Compound & Symmetry & Case & experiment & Method & Remark & Result \\
\hline
orthorhombic AlB$_7$N$_8$ & Pmm2 & at 1 GPa & - & LDA & - & orientationally averaged effective hole mass (harmonic average) 1.221 m_e \\
monoclinic In$_2$Ga$_3$Al$_3$N$_8$ & Cm & - & - & HSE06@PBE & - & calculated E$_{gap}$ 2.4 eV \\
tetragonal ScNbO$_4$ & P-4m2 & - & - & GGA-PBE & - & orientationally averaged effective hole mass (harmonic average) 1.388 m_e \\
tetragonal SnWO$_5$ & I4mm & - & - & WC & - & average volume per atom 19 Å³/atom \\
defect chalcopyrite CdGa$_2$Te$_4$ & I-4 & uniaxial [001] strain of -0.75% & - & GLLB-SC & - & calculated E$_{gap}$ 1.8 eV \\
zinc-blende ZnS & F-43m & -1% uniaxial strain along [110] & - & PBE+D3(BJ) & - & strain energy per atom 0.580 meV per atom; σ (uniaxial, tension positive) -0.913 GPa \\
L11 NiCu & - & - & - & LDA & - & N(E$_F$) 0.774 states/eV per atom; ⟨v$_F$⟩ 3.905 10⁵ m/s \\
trigonal ordered In$_{0.5}$Al$_{0.5}$P & P3m1 & - & - & GGA-PBEsol & - & lattice parameter a 3.999 Å; unit cell dimension c 6.586 Å; ρ 3.709 g/cm³; average nearest-neighbor distance 2.412 Å; minimum first-shell coordination distance d$_{min}$ of Al 2.366 Å; maximum distance from Al to its first-shell neighbors 2.418 Å \\
hexagonal Sr$_3$ReH$_7$ & P6$_3$/mmc & - & - & PBE0@PBE & - & calculated E$_{gap}$ 2.5 eV \\
w-BN & P63mc & - & BN (hexagonal (α-BN), P63/mmc): band gap = 6.0 eV (approximate) & LDA & - & calculated E$_{gap}$ 4.9 eV \\
monoclinic Ta$_4$WMo$_3$N$_8$ & C2/m & (010)-plane biaxial strain: +2.25%, cell clamped out of plane & - & r²SCAN & - & calculated E$_{gap}$ 0.0 eV \\
WVS2Se2 & P3m1, #156 & - & - & PBE+D3(BJ) & - & density of electronic states g(E) within roughly 0.2 eV on either side of the Fermi level 0.283 states/eV per atom; spin polarization near E$_F$ -37.96 %; max. atomic spin moment m$_s$ 0.719 μ_B \\
A15 V$_3$Co & - & (001)-plane biaxial strain: +1.6%, cell clamped out of plane & - & GGA-PBEsol & - & average of the two in-plane principal stresses (tension taken as positive) 8.274 GPa \\
MgZnW2O8 & P2 & - & - & GGA-PBE & - & effective mass of electrons 1.67 m_e \\
Sn8S3Se3Te2 & Pm & - & - & rev-vdW-DF2 & - & minimum first-shell coordination distance d$_{min}$ of Se 2.760 Å; maximum distance from Se to its first-shell neighbors 2.830 Å \\
triclinic MgTiS$_3$ & P1 & - & - & r²SCAN & - & calculated E$_{gap}$ 0.4 eV \\
ZnGeN2 & R3m & - & - & SevenNet-l3i5 (machine-learned potential) & - & elastic modulus C$_{44}$ 66.72 GPa \\
Sr2Ga3Al5 & P2 & at 1 GPa & - & GGA-PBEsol & - & lattice parameter a 6.174 Å; lattice constant b 6.192 Å; unit cell dimension c 6.276 Å; ρ 4.104 g/cm³; average nearest-neighbor distance 2.728 Å; minimum first-shell coordination distance d$_{min}$ of Sr 3.291 Å \\
tetragonal CdNaO$_2$ & P4/mmm & - & - & SevenNet-0 (machine-learned potential) & - & lowest q = 0 optical phonon frequency ν$_{opt}$ (minus sign if imaginary) 121.6 cm-1 \\
MoS2 & - & sheet & - & RPBE & without LO-TO splitting & top zone-centre optical mode 453 cm-1 \\
monoclinic CoGeO$_3$ & - & NSP calculation & - & GGA-PBEsol & doubtful: two programs disagree under PBEsol & relative energy (reference: run with ferromagnetic initial moments) 324.3 meV per Co atom \\
double perovskite MoCoBa2O6 & - & (001) in-plane biaxial strain of -2% & - & SevenNet-l3i5 (machine-learned potential) & - & strain energy per atom 0.582 meV per atom; average of the two in-plane principal stresses (tension taken as positive) -1.589 GPa \\
RuMnO4 & Cmmm & - & - & GGA-PBE & doubtful & average volume per atom 10 Å³/atom \\
orthorhombic In$_2$GaP$_2$Sb & Imm2 & - & - & PET-OMat-S (machine-learned potential) & - & Hill shear modulus 30.75 GPa; VRH-averaged elastic modulus E 77.38 GPa; VRH Poisson's ratio 0.258; empirically estimated Vickers hardness 4.644 GPa; longitudinal wave speed c$_L$ in a polycrystal 4.397 km s⁻¹; transverse sound velocity v$_t$ of the polycrystalline aggregate 2.511 km s⁻¹ \\
Ni & Fm-3m & spins alternating (111) planes & - & LDA & doubtful & density of electronic states g(E) within roughly 0.4 eV on either side of the Fermi level 2.183 states/eV per atom \\
tetragonal ordered Zr$_{0.5}$Ti$_{0.5}$S$_2$ & P-4m2 & - & - & GGA-PBEsol & doubtful: it includes the strain energy of another functional's geometry & formation enthalpy -1.3 eV/atom \\
trigonal SrHg$_2$SnO$_5$ & P3m1 & - & - & PBE+D3(BJ) & - & formation enthalpy -1.0 eV/atom \\
tetragonal Ge$_2$SnTiO$_6$ & P4/mmm & - & - & GGA-PBE & - & ρ 5.434 g/cm³; average nearest-neighbor distance 2.123 Å; lattice parameter a 5.597 Å; unit cell dimension c 3.979 Å; average of the 12 shortest interatomic distances from the Ge site 2.804 Å \\
trigonal ordered Sn$_{0.5}$Ge$_{0.5}$O$_2$ & P321 & at 0.5 GPa & - & GGA-PBEsol & - & effective mass of electrons 0.41 m_e \\
clinoenstatite (MgSiO3) & P21/c & - & - & r²SCAN & - & effective mass of electrons 0.44 m_e \\
rutile SnO$_2$ & P4$_2$/mnm & - & formation enthalpy = -137.8 kcal/mol, or -1.992 eV/atom (crystalline) & WC & - & formation enthalpy -1.7 eV/atom \\
rock-salt LiH & - & uniaxial [110] strain of +3% & - & MACE-MPA-0 (machine-learned potential) & - & lowest q = 0 optical phonon frequency ν$_{opt}$ (minus sign if imaginary) 608.4 cm-1 \\